a Σ17(410) grain boundary in Cu with S for its roomy atom; r2SCAN (CP2K, on a learned potential's structure, f shell: True); specific resistance 0.753 fΩ m²
Σ13(320) grain boundary in Cu with vacancies at both the loose site and the tight site in a 2-fold supercell; LDA (CP2K, on a learned potential's structure, grid ry: 600, mesh ang: 28, transmission mesh ang: 130); specific resistance 0.12 fΩ m²
vacancy-containing (101̄2) GB in Ru (tight site vacant); r2SCAN; segregation energy per defect -2.11 eV; boundary energy 1.651 J/m²; excess volume 0.324 Å; specific resistance 0.489 fΩ m²
tin dopant replacing silicon at site 4 of atomic plane 3 (coordinated by 4 Si) at the interface between silicon and amorphous Ti₀.₅₀Si₀.₅₀, sample 15; r2SCAN; volume added by the dopant 7.19 Å³; energy left once the dopant is taken out 3e-05 eV; volume change left once the dopant is taken out, in size 0.088 Å³
Si hopping along Si⁰-Si²⁺-O at a Si(001)/SiO2 interface, model A (entry 22: Si-Si 2.38 Å, Si-O-Si 139°); PET-MAD (a learned potential); formation energy relative to the atom in crystalline Si 3.67 eV
As substituting for Ge in the film of an amorphous Ti₀.₅₀(Si,Ge)0.50 contact on Si₀.₅Ge₀.₅ (site 3, 1 Ti and 3 Ge neighbors, sample 11); a tunnelling model on HSE06+SOC; log10 of the contact resistivity in Ω cm² -8.54
arsenic migration at a rough Si(001)/SiO₂ interface via the Si²⁺–NH–Si⁴⁺ path, with NH substituted for O (across 6, ∠Si–O–Si = 132°); HSE06 (CP2K, on relaxed structures, arrangements: 3, mesh: 1, test path: True); migration barrier 1.67 eV
oxygen on Pt(111) at +7.5% strain; the mean of r2SCAN and BEEF-vdW; O adsorption energy at 1/4 ML -1.61 eV; O adsorption energy from 1/4 to 1/2 ML -1.25 eV; O adsorption energy from 1/2 to 1 ML -0.33 eV; change in work function at 1/4 ML 0.17 eV; upright O vibration at 1/4 ML 358 cm⁻¹; energy of swapping the top two layers under oxygen 0.00 eV/atom